Q: What does r2SCAN give for a vacant phosphorus site paired with a hydrogen interstitial in indium monophosphide (charge 0, atom: P with 4 In at 2.57 to 2.60 Å, 4.0 Å from the defect) (remark: the vacancy's electrons may be shared out unevenly)?
A: The ground-state partial charge on phosphorus from Bader analysis is -0.82 e and the shift in the QTAIM atomic charge of P from its value in the defect-free crystal is 0.00 e.

Task: estimate the r2SCAN result for substitutional phosphorus paired with substitutional phosphorus in germanium (at the measured lattice, charge 0, atom: P with 3 Ge at 2.33 to 2.35 Å and 1 P at 2.91 Å, part of the defect).
Answer: ground-state partial charge on phosphorus from Bader analysis -0.55 e

Task: estimate the r2SCAN result for oxygen replacing phosphorus in gallium monophosphide (charge -1).
Answer: P Bader charge averaged over 2 atoms located 3.8 Å from the center of the defect -0.81 e, Ga Bader charge averaged over 2 atoms located 4.0 Å from the center of the defect 0.79 e, P Bader charge averaged over 3 atoms located 4.1 Å from the center of the defect -0.79 e, Bader charge on a single P atom at 4.6 Å from the defect centre -0.81 e, Bader charge on a single P atom at 4.7 Å from the defect centre -0.80 e and Ga Bader charge averaged over 2 atoms located 5.2 Å from the center of the defect 0.79 e